Simulation summary

## gaseous TaH2F3, name: trifluorodihydridotantalum
binary-encounter-Bethe (BEB) theory on G0W0 levels//ωB97X-D3(BJ) results
remark: not checked against measurements
total electron ionization cross section at 12 eV: 0.00211 Å²
total electron ionization cross section at 15 eV: 0.377 Å²
total electron ionization cross section at 20 eV: 1.88 Å²
total electron ionization cross section at 30 eV: 4.54 Å²
total electron ionization cross section at 50 eV: 7.03 Å²
total electron ionization cross section at 70 eV: 8.01 Å²

## Zn+Ge co-substituted rocksalt GaN (cation-site fractions: 25% Zn, 25% Ge), stress-free, one quasi-random Ga24Zn12Ge12N48 cell
r2SCAN meta-GGA results
remark: not checked against measurements
a-axis length: 4.239 Å

## hexagonal rhenium (P6₃/mmc), Cr in solid solution
optB86b-vdW on r2SCAN geometries results
remark: the same calculation in r2SCAN missed its lab check on differences between solutes
equilibrium activation energy for diffusion by the vacancy mechanism, relative to its most stable site: 4.72 eV

## bare Pt(111) surface, Si atom (in C2H6Si; bonded to 2 C, and to 2 Pt of the surface) of the adsorbed product of the step SiMe3* → SiMe2* + Me* (earlier: SiMe3(NMe2) dissociates at its bond to NMe2), coverage 0.94 per nm²
r2SCAN ΔSCF on r2SCAN+rVV10 geometries results
remark: not checked against measurements; the program warned about the relaxation's electronic state; the product may have lower forms
core-level Si 2p3/2 binding-energy shift (relative to Si bonded to N and 3 C in gaseous SiMe3(NMe2), after adding the adsorbate-free surface's work function): -0.62 eV
initial-state part of the Si 2p3/2 shift (relative to Si bonded to N and 3 C in gaseous SiMe3(NMe2), after adding the adsorbate-free surface's work function): 2.32 eV
final-state (screening) part of the Si 2p3/2 shift (relative to Si bonded to N and 3 C in gaseous SiMe3(NMe2), after adding the adsorbate-free surface's work function): -2.94 eV

## clean TiN(100) surface, N atom (in C12H29N3Ta; bonded to C and Ta, and to Ti of the surface) of the adsorbed product of the step Ta(NtBu)(NEt2)3 → Ta(NtBu)(NEt2)2* + NEt2*, coverage 0.86 per nm²
r2SCAN on r2SCAN+rVV10 geometries results
remark: the product may have lower forms
Bader charge on N in the ground state: -1.33 e

## BCl3 adsorbed on bare amorphous Al2O3, coverage 0.90 per nm², intact
r2SCAN+rVV10 results
remark: one small patch, and a learned potential made the glass; at best metastable, as a reacted form is lower in r2SCAN+rVV10; a bond of the surface opens
Bader net charge on the adsorbed molecule or its fragments: -0.03 e
vacuum level shift upon adsorption: 0.28 eV

## amorphous SiO2 with 4.1 OH per nm², Cl atom (in Cl2Ta; bonded to Ta) of the adsorbed product of the step O-H* + (O)2TaCl3* → (O)3TaCl2* + HCl (earlier: TaCl5 binds at O-H and loses Cl as HCl, then the grafted group loses Cl as HCl to another O-H), coverage 0.69 per nm²
PBEsol ΔSCF on r2SCAN+rVV10 geometries results
remark: not checked against measurements; one small patch, and a learned potential made the glass; the surface is metastable, as it has a lower form; the product may have lower forms
Cl 2p3/2 CLS relative to gas-phase TaCl₅ (Cl bonded to Ta, averaged over 5 atoms): -0.25 eV

## Si2N2O (Cmc21), Ge on Si's site, charge -2, atom: O with 1 Si at 1.60 Å and 1 Ge at 1.83 Å, 1.8 Å from the defect
r2SCAN meta-GGA results
remark: metastable, as the same atoms form a lower defect
ground-state Bader charge of O: -1.50 e
Bader charge difference Δq of O (defective minus pristine crystal): 0.15 e

## cubic aluminium (Fm3̄m), randomly distributed Pd_Al substitutional defects, 12.0 per 100 lattice sites
DFT (PBEsol) results
DOS at E_F: 0.37 states/(eV atom)

## amorphous oxide of Ga and Zn in the atomic ratio 1:2, Zn atom (bonded to 4 O at 1.85 to 2.09 Å), defect-free, quenched sample 5
LAK on r2SCAN geometries results
remark: such values missed their lab check; a learned potential made the glass
⁶⁷Zn quadrupole coupling C_Q (eQV_zz/h): 27.9 MHz

## β-Si3N4 (P63/m), Re on Si's site, charge +2, spin 1/2, about Cs symmetry, nucleus: Si with 4 N at 1.70 to 1.80 Å, 3.09 Å from the atom with the most spin, mean of 2 alike
DD-PBE0 on HSE06 geometries results
remark: the isotropic part lacks core polarization
²⁹Si isotropic hyperfine coupling constant: -24.2 MHz
axial spin-dipolar term b of the ²⁹Si A-tensor (A∥ = a_iso + 2b): -1.86 MHz

## the reaction H2O* → OH* + H* on Ir(211) precovered with 9.1 O per nm², 1.09 nm² cell
harmonic transition-state theory on r2SCAN+rVV10//rev-vdW-DF2 results
remark: the same calculation in rev-vdW-DF2 missed its lab check on clean surfaces' barriers; the layer rearranges into a lower form than its reference; the layer rearranges into a higher form than its reference, and a lower one may exist; the layer has a lower arrangement that the search missed; the search may have missed a lower arrangement of the layer
lg(k_rev/s⁻¹) at 300 °C, site-normalised, unit coverages: 6.7

## wurtzite gallium mononitride (P6₃mc), nitrogen-site fluorine neighboring gallium-site magnesium, charge 0, spin 1/2, about C1 symmetry, nucleus: Ga with 4 N at 1.94 to 1.95 Å, 3.14 Å from the atom with the most spin
PBEsol on HSE06 geometries results
remark: this charge is never the stable one
e²qQ/h for ⁶⁹Ga: 2.12 MHz
spin-up minus spin-down electron count in the atom's Voronoi cell: 0.011 electrons

## hexagonal tantalum diboride (P6/mmm), vacancy-mediated migration of lanthanum, on Ta's site, paired with a vacancy of Ta
r2SCAN meta-GGA results
remark: this method missed its lab check; the ideal crystal is unstable in this method
activation energy of diffusion at a fixed vacancy concentration: 5.86 eV

## HI adsorbed on Mo(110) precovered with 10.7 F per nm², 1.12 nm² cell
rev-vdW-DF2 results
remark: an adsorbed state may be short-lived; the layer has a lower arrangement that the search missed
net adsorbate charge (Bader partitioning of the electron density): 0.19 e
adsorption-induced work function change: -0.61 eV
top harmonic vibrational frequency of the adsorbed species: 2131 cm⁻¹

## clean nickel (111) surface, ordered monolayer of the phosphonic acid C10H6F17O3P (R-PO(OH)2 → RPO3H* + ½ H2, R = 1H,1H,2H,2H-perfluorodecyl), 2.4 molecules per nm², 1 per cell
optB88-vdW on rev-vdW-DF2 geometries results
remark: this kind of calculation missed its lab check; such changes were mostly too negative; noisy by about 0.05 eV
work function shift ΔΦ on coating: 0.23 eV

## tetragonal moly disilicide (I4/mmm), vacancy-mediated migration of lanthanum, on Si's site, paired with a vacancy of Si
r2SCAN meta-GGA results
net Bader charge of the La atom in the transition state: 0.81 e
μ(La) at the transition state: 0 μB
saddle-point relaxation volume: 16.5 Å^3
closest La-Mo contact in the saddle-point configuration: 2.48 Å
closest La-Si contact in the saddle-point configuration: 2.74 Å

## monoclinic gallium sesquioxide, oxygen-site selenium, charge +1, spin 1/2, on the O site with 3 Ga at a mean 1.91 Å, about C1 symmetry, nucleus: Ga with 4 O at 1.82 to 1.88 Å, 2.99 Å from the atom with the most spin
HSE06 hybrid DFT results
remark: this charge is never the stable one; the isotropic part lacks core polarization
smallest-magnitude principal value of the ⁶⁹Ga hyperfine tensor: -32.8 MHz
middle principal value of A(⁶⁹Ga) by magnitude: -34.0 MHz
⁶⁹Ga A-tensor eigenvalue of largest magnitude: -35.8 MHz

## monoclinic HfO₂(1̄11), hydroxylated with 2.3 singly coordinated (terminal) OH and 2.3 bridging OH per nm², ordered monolayer of the aminosilane C16H37NSi (O-H* + R-SiMe2(NMe2) → O-SiMe2R* + HNMe2, R = dodecyl), 2.29 molecules per nm², 1 per cell
optB88-vdW on rev-vdW-DF2 geometries results
remark: this kind of calculation missed its lab check; such changes were mostly too negative
coating-induced work function change Δφ from the vacuum level shift under flat-band conditions: -0.38 eV

## otherwise pristine GaAs(001)-(2×4)β2, reaction PH3(g) + CH3* → PH2* + CH4(g) (exchange with a surface group; the molecule's H atom bonds to the surface group's C atom, and the rest of the molecule stays on the surface) at a surface Ga atom at the trench's edge, a neighbouring As bears H, 2.55 nm² cell
RPBE//r2SCAN+rVV10 results
remark: not checked against measurements
activation energy from the adsorbed state: 1.34 eV
transition-state energy relative to the separated reactants: 1.23 eV

## intermediate 1 in the scission of the Si-Ge bond of SiGe (cluster model Si(GeH₃)(SiH₃)(OH)-GeH₃) by HF in an aqueous medium, 3 further explicit waters, etchant at 1 mol/L, associative path; at this point: adduct
ωB97M-V/SMD//B3LYP-D4 results
Si(central)–Ge(leaving) Wiberg index: 0.91
net atomic charge of the silicon centre from intrinsic atomic orbitals: 0.83 e
intrinsic atomic orbital (IAO) charge of the departing germanium: 0.14 e
Wiberg bond index (WBI) for the new Si-F bond: 0.35

## an extra La atom in amorphous Y2O3, charge +3, Fermi level at mid-gap, mean over cells' lowest sites
HSE06 on r2SCAN geometries results
remark: not checked against measurements; a learned potential made the glass; the glass settled further in some cells; this method may prefer other sites
solution energy relative to a free lanthanum atom: -9.77 eV

## tetragonal hafnium(IV) silicate (I4₁/amd), hafnium-site copper, net spin 3 μB at charge 0 and 2 μB at charge -1
HSE06 hybrid DFT results
remark: the same atoms are lower as another defect; the spin is unsure; from an extrapolated curve; such barriers missed their lab check, and real ones can be far lower
ΔE_b for hole capture, q = -1 (classical, from potential energy curves along the configuration coordinate): 0.00 eV

## TaF adsorbed on Si-terminated TaSi2(10-12) precovered with 2.6 SiCl per nm², 1.53 nm² cell
rev-vdW-DF2 results
net adsorbate charge (Bader partitioning of the electron density): 0.66 e
adsorption-induced work function change: 0.18 eV
top harmonic vibrational frequency of the adsorbed species: 632 cm⁻¹